Simulation summary

a-InGaO (In:Ga = 3:1), O atom (bonded to 3 In and 1 Ga; 3.17 Å from the defect) at interstitial H (charge +1; as a hydroxyl; nearest metals In at 2.7 Å, In at 2.8 Å, In at 2.8 Å, In at 3.0 Å and In at 3.0 Å) / HSE06 on r2SCAN geometries (remark: such values missed their lab check; a learned potential made the glass; includes a lasting rearrangement of the glass) / electric quadrupole coupling constant C_Q of the O-17 nucleus: 3.11 MHz
amorphous In-Ga-Zn-O (In:Ga:Zn = 2:1:1), O atom (bonded to 3 In and 1 Ga; 2.95 Å from the defect) at interstitial H (charge +1; as a hydroxyl; nearest metals In at 2.6 Å, Ga at 2.6 Å, In at 2.7 Å, Ga at 2.8 Å and In at 2.8 Å) / r2SCAN (remark: such values missed their lab check; a learned potential made the glass) / electric quadrupole coupling constant C_Q of the O-17 nucleus: -2.86 MHz / η (EFG): 0.17
a-InZnO (In:Zn = 2:1), O atom (bonded to 2 In and 1 Zn; 2.04 Å from the defect) at an O vacancy holding two H (charge +2; as one H on metal and a hydroxyl; the missing O was bonded to 4 In; nearest metals In at 2.1 Å, In at 2.2 Å, In at 2.7 Å, In at 3.1 Å and In at 3.5 Å) / LAK on r2SCAN geometries (remark: such values missed their lab check; a learned potential made the glass; the sign means little, as η is near 1) / electric quadrupole coupling constant C_Q of the O-17 nucleus: 3.90 MHz
amorphous In-Ga-Zn-O (In:Ga:Zn = 2:3:1), O atom (bonded to 3 In and 1 Ga; to 2 In and 1 Ga without the defect; 2.85 Å from the defect) at an O vacancy (charge 0; the missing O was bonded to 1 In and 2 Ga; nearest metals In at 1.4 Å, Ga at 2.0 Å, Ga at 2.5 Å, Zn at 3.5 Å and Ga at 3.5 Å) / LAK on r2SCAN geometries (remark: such values missed their lab check; a learned potential made the glass) / electric quadrupole coupling constant C_Q of the O-17 nucleus: 4.23 MHz
low-density amorphous InGaZnO<sub>4</sub> (5.24 g/cm³), O atom (of a hydroxyl; neighbours In at 2.27 Å (which has 5 O), In at 2.31 Å (6 O), In at 2.31 Å (5 O); H at 0.997 Å; 1.0 Å from the defect) at interstitial H (charge -1; as a hydroxyl; nearest metals In at 2.6 Å, In at 2.6 Å, Ga at 2.7 Å, Ga at 2.8 Å and In at 2.8 Å) / r2SCAN (remark: such values missed their lab check; a learned potential made the glass; metals trap two of the electrons, and in HSE06 such forms are almost never as stable as charge +1) / electric quadrupole coupling constant C_Q of the O-17 nucleus: -3.94 MHz / η (EFG): 0.65
amorphous In-Ga-Zn-O (In:Ga:Zn = 2:2:1), O atom (bonded to 2 In, 1 Ga and 1 Zn at 1.96 to 2.25 Å), quenched, defect-free, sample ID 3 / r2SCAN (remark: such values missed their lab check; a learned potential made the glass) / electric quadrupole coupling constant C_Q of the O-17 nucleus: 3.61 MHz / η (EFG): 0.28
amorphous In-Ga-Zn-O (In:Ga:Zn = 1:4:1), O atom (bonded to 3 Ga; to 4 Ga without the defect; 2.56 Å from the defect) at an O vacancy (charge +2; the missing O was bonded to 2 In and 1 Ga; nearest metals Ga at 2.2 Å, In at 2.5 Å, In at 2.6 Å, Ga at 3.1 Å and In at 3.4 Å) / LAK on r2SCAN geometries (remark: such values missed their lab check; a learned potential made the glass) / electric quadrupole coupling constant C_Q of the O-17 nucleus: 5.12 MHz
a-InGaO (In:Ga = 1:1), O atom (bonded to 2 In and 1 Ga at 1.83 to 2.14 Å), quenched, defect-free, sample ID 1 / HSE06 on r2SCAN geometries (remark: such values missed their lab check; a learned potential made the glass) / electric quadrupole coupling constant C_Q of the O-17 nucleus: 5.23 MHz
amorphous In-Ga-Zn-O (In:Ga:Zn = 4:1:1), O atom (bonded to 2 In and 1 Ga; 2.63 Å from the defect) at interstitial H (charge -1; as H on metal; nearest metals Zn at 1.7 Å, In at 2.1 Å, Ga at 2.2 Å, In at 3.2 Å and In at 3.7 Å) / LAK on r2SCAN geometries (remark: such values missed their lab check; a learned potential made the glass; usually not the lowest form at this charge; includes a lasting rearrangement of the glass) / electric quadrupole coupling constant C_Q of the O-17 nucleus: 4.04 MHz
a-InZnO (In:Zn = 1:5), O atom (bonded to 1 In and 3 Zn; 3.06 Å from the defect) at interstitial H (charge +1; as a hydroxyl; nearest metals Zn at 2.5 Å, Zn at 2.5 Å, Zn at 2.6 Å, Zn at 2.7 Å and Zn at 2.8 Å) / LAK on r2SCAN geometries (remark: such values missed their lab check; a learned potential made the glass; includes a lasting rearrangement of the glass; the sign means little, as η is near 1) / electric quadrupole coupling constant C_Q of the O-17 nucleus: -3.06 MHz
a-InZnO (In:Zn = 1:2), O atom (bonded to 3 In and 1 Zn; 3.61 Å from the defect) at interstitial H (charge +1; as a hydroxyl; nearest metals Zn at 2.3 Å, In at 2.6 Å, In at 2.8 Å, In at 2.9 Å and Zn at 3.2 Å) / HSE06 on r2SCAN geometries (remark: such values missed their lab check; a learned potential made the glass) / electric quadrupole coupling constant C_Q of the O-17 nucleus: 2.57 MHz
amorphous In-Ga-Zn-O (In:Ga:Zn = 4:2:3), O atom (bonded to 3 In; 3.61 Å from the defect) at an O vacancy (charge 0; the missing O was bonded to 3 In and 1 Zn; nearest metals In at 1.7 Å, In at 2.1 Å, Zn at 2.4 Å, In at 2.7 Å and Zn at 3.1 Å) / LAK on r2SCAN geometries (remark: such values missed their lab check; a learned potential made the glass; it may ionize in a larger cell) / electric quadrupole coupling constant C_Q of the O-17 nucleus: 3.98 MHz
amorphous In-Ga-Zn oxide (In:Ga:Zn = 1:1:2), O atom (bonded to 2 In and 2 Zn; 3.05 Å from the defect) (the lower in coupling of 2 such) at an O vacancy (charge 0; the missing O was bonded to 1 In, 1 Ga and 2 Zn; nearest metals In at 1.5 Å, Zn at 2.2 Å, Zn at 2.3 Å, Ga at 2.7 Å and Zn at 3.5 Å) / r2SCAN (remark: such values missed their lab check; a learned potential made the glass) / electric quadrupole coupling constant C_Q of the O-17 nucleus: 1.52 MHz / η (EFG): 0.23
amorphous In<sub>2</sub>O<sub>3</sub>, O atom (bonded to 4 In; 3.24 Å from the defect) at an O vacancy holding one H (charge +1; as H on metal; the missing O was bonded to 3 In; nearest metals In at 1.9 Å, In at 2.0 Å, In at 2.9 Å, In at 3.6 Å and In at 3.7 Å) / LAK on r2SCAN geometries (remark: such values missed their lab check; a learned potential made the glass; the sign means little, as η is near 1) / electric quadrupole coupling constant C_Q of the O-17 nucleus: 1.26 MHz
a-InGaO (In:Ga = 1:2), O atom (bonded to 1 In and 2 Ga; 2.88 Å from the defect) at interstitial H (charge -1; as H on metal; nearest metals Ga at 1.5 Å, In at 3.0 Å, In at 3.0 Å, Ga at 3.1 Å and Ga at 3.2 Å) / HSE06 on r2SCAN geometries (remark: such values missed their lab check; a learned potential made the glass; usually not the lowest form at this charge) / electric quadrupole coupling constant C_Q of the O-17 nucleus: 4.94 MHz
amorphous In-Ga-Zn-O (In:Ga:Zn = 1:3:6), O atom (bonded to 4 Zn at 1.95 to 2.01 Å), quenched, defect-free, sample ID 1 / r2SCAN (remark: such values missed their lab check; a learned potential made the glass) / electric quadrupole coupling constant C_Q of the O-17 nucleus: 1.65 MHz / η (EFG): 0.57